Computed values

formula, symmetry, method, result
triclinic C₁₈H₁₈CoN₄O₆, "P1̄, triclinic", r2SCAN+rVV10, 2p orbital population per C atom (occupied states) 2.6; DOS-weighted average of E − E_VBM over occupied C 2p states -5.80 eV; 2p orbital population per O atom (occupied states) 4.8; DOS-weighted average of E − E_VBM over occupied O 2p states -5.02 eV
monoclinic TiCuKSeS₂, "P2₁/m, monoclinic", r²SCAN, 4p orbital population per Se atom (occupied states) 4.8; occupied Se 4p band centre relative to EF -3.47 eV; 3p orbital population per S atom (occupied states) 4.8; occupied S 3p band centre relative to EF -3.57 eV